an As-vacancy defect close to the HfO2-on-GaAs(001) interface (GaAs termination: Ga) (1.8 Å into the GaAs from interface 1, the upper cation-terminated (001) face of GaAs against HfO2, site bonded to 4 Ga) was studied in HSE (remark: one site in one model), where its net spin magnetic moment in charge state +2 equals 1 μ_B, its minimum gallium–gallium separation across the vacancy in the +2 charge state equals 4.01 angstrom and its max. Hirshfeld spin per atom (Ga, q = +2) equals 0.45 μ_B.

Within rev-vdW-DF2//r2SCAN+rVV10, the removal of one surface atom as AuF3(g) on clean Au(111) surface after uptake of 20.6 F atoms/nm² (cell area 0.87 nm²) (remark: not checked against measurements; a rebuilt layer, which a real surface needn't reach; an upper bound) is found to have a removal energy at the easiest site found, with any ligands taken from the surface of 2.43 eV.

Within r2SCAN+rVV10, the ligand transfer F* + TiCl4 → Cl* + TiFCl3, which hands Cl to a top Al atom (originally bonded to 2 O and 2 F; already with 2 Cl in place of as many F) on fluorinated α-Al2O3(0001) with 10.2 F/nm² (cell area 1.37 nm²) (remark: the ligand ends on another atom; the starting surface has a lower form) is found to have a zero-point energy correction to the reaction energy, from separated reactants to separated products of 0.00 eV.

The etch step (*Ge)3GeF + NH3(g) → (*Ge)3Ge(NH2) + HF(g) (NH3 replacing F) on Ge(111) whose top-layer Ge atoms each carry one F (cell area 1.25 nm²) was studied in rev-vdW-DF2//r2SCAN+rVV10 (remark: not checked against measurements), where its pre-reaction adsorption energy, negative for a bound state equals -0.83 eV, its reaction energy ΔE = E(separated products) − E(separated reactants) equals 0.18 eV, its energy change from the separated reactants to the products as adsorbed, desorption not included equals -0.29 eV and its energy of the desorbed gaseous product relative to its adsorbed state equals 0.47 eV.

Within ωB97M-V/SMD//B3LYP-D4 with 12 explicit outer waters, the aqueous [Bi(C2H8N2)2(H2O)4]³⁺ ion (dodecahedral, singlet, ligand bound by 4 amine N; ligand, in any protonation state: ethylenediamine) is found to have a total outer-water charge (IAO) of 0.39 e.

Within harmonic transition-state theory on rev-vdW-DF2, the reaction SiN(CH3)2* + H* → HN(CH3)2* + Si* on Si/Ti-terminated Ti5Si3(0001) (remark: this method missed its lab check on barriers; the program warned about an electronic state; the saddle is only one stage's, and another may be higher; a much lower path may exist; DFT didn't follow the whole path) is found to have a log10(kf/s⁻¹) at 200 °C, per site at unit coverages of -11.6, a log10(kf/s⁻¹) at 300 °C, per site at unit coverages of -7.2, a log10(kf/s⁻¹) at 400 °C, per site at unit coverages of -4.1 and a log10 of the reverse reaction rate per site in s⁻¹ at unit coverages and 300 °C of 5.0.

Within LDA, BaTiO3 in the perovskite structure with 4 Na and 4 Ta substituting for Ba and Ti, respectively, per 8 f.u. (one SQS cell, fully relaxed to zero stress, Cc symmetry, pseudocubic axes with a ≤ b ≤ c, single domain at 0 K, constant strain) (remark: the same calculation in r2SCAN+rVV10 missed its lab check; a very soft mode makes the permittivity uncertain along one axis; the cell is polar, so this may be a frozen ferroelectric's response) is found to have a static relative permittivity εr (lowest principal value) of 79.8, a middle eigenvalue of the static dielectric tensor of 107 and a max. principal static k-value of 128.

Within r2SCAN on r2SCAN+rVV10 geometries, an unsupported 10-cation-layer (111) slab cleaved from ferroelectric o-Hf0.5Zr0.5O2 (Pca21) (P ∥ c, alternating Hf/Zr planes, 1 × (OH⁻ on the P+ face, H⁺ on the P− face) adsorbed per 45 Å²) (remark: not checked against measurements) is found to have a surface energy γ (mean of both faces, relative to the crystal and free H2O at 0 K) of 1.01 J m-2, an energy with respect to the bulk monoclinic (P21/c) phase and isolated H2O at 0 K of 198.4 meV per cation, an energy of the parent bulk crystal relative to the bulk monoclinic (P21/c) phase of 54.6 meV per cation and a H2O adsorption energy per pair of charges placed on the faces, relative to the clean slab (negative if exothermic) of -3.074 eV.